First-principles data

formula & method & remark & result \\
\hline
adsorbed Cu monomer on O-modified Ru(0001) (¼ ML O) & PBEsol & not checked against measurements; the added element's arrangement is assumed & ΔE_hop, easy direction 0.264 eV \\
single W adatom on Ni-substituted Mo(110) (Ni in 1/4 of the top layer) & r²SCAN+rVV10 & not checked against measurements; the added element's arrangement is assumed & ΔE_hop, easy direction 1.327 eV; adatom–surface atom exchange barrier, Eex 1.153 eV \\
one Ru atom adsorbed on two epitaxial Ru monolayers constrained to the in-plane lattice of their Ir(111) substrate & PBEsol & not checked against measurements; the added element's arrangement is assumed & ΔE_hop, easy direction 0.641 eV \\
a single Ru adatom on Rh(100) & r²SCAN+rVV10 & this method missed its lab check on barriers; the program warned about an electronic state; functionals disagree on its spin & ΔE_hop, easy direction 1.009 eV; adatom–surface atom exchange barrier, Eex 1.083 eV \\